First-principles data

Crystal & Case & Method & Remark & Mean defect-induced chemical shift of the silicon 2p binding energy (initial state, 2 atoms at 2.8 Å from the defect centre) [eV] & Initial-state Si 2p BE with the defect minus that without it, for one atom 2.9 Å from the defect center [eV] & Initial-state Si 2p BE with the defect minus that without it, for one atom 3.3 Å from the defect center [eV] & Initial-state O 1s BE with the defect minus that without it, for one atom 3.4 Å from the defect center [eV] & Initial-state O 1s BE with the defect minus that without it, for one atom 4.1 Å from the defect center [eV] & Initial-state Si 2p BE with the defect minus that without it, for one atom 4.2 Å from the defect center [eV] \\
\hline
SiO2 film on the Si(001) substrate in model 2 & interstitial H (charge -1; 3.1 Å into the Si from the interface; nearest its centre are H at 0.0 Å, Si at 1.6 Å and Si at 2.2 Å) in a stack & PBEsol on HSE06 geometries & atoms' shifts narrowly missed their lab check; one small model of the interface & -0.38 & -0.34 & -0.28 & -0.86 & -0.31 & -0.32 \\